ScSeH (P-6m2) (on the lattice of ScSH) was studied in DFT (LDA), where its calculated direct gap Eg,dir equals 0.329 eV.
LiSrAs (P63/mmc) was studied in DFT-HSE06, where its calculated direct gap Eg,dir equals 1.949 eV.